DFT results

Crystal  Space group  System  Method  Remark  Result
zinc blende CdTe  F4̄3m  defect pair of P substituting for Te and the Te vacancy, in the lowest form on its migration path  HSE06 hybrid DFT  not checked against measurements  lowest principal value of the elastic dipole (positive if it expands the crystal) (charge +1, Fermi level at the valence band top) 2.1 eV; middle principal value of the elastic dipole (positive if it expands the crystal) (charge +1, Fermi level at the valence band top) 2.2 eV; highest principal value of the elastic dipole (positive if it expands the crystal) (charge +1, Fermi level at the valence band top) 2.9 eV
monoclinic Ga₂O₃  -  defect pair of N substituting for O and the O vacancy, on the O site with 3 Ga neighbours at a mean 1.91 Å and the O site with 4 Ga neighbours at a mean 2.01 Å, net spin 0 μB at charge +1 and 1 μB at charge 0, in a metastable form at charge +1  HISS + one-dimensional multiphonon theory with HSE06 coupling  one charge is never the lowest (negative U); one vibration describes it poorly; from an extrapolated curve; other routes probably dominate; such values missed their lab check badly, and real capture can be far faster  direct multiphonon capture cross-section at 300 K (electron capture at charge +1) 1.6e-15 cm²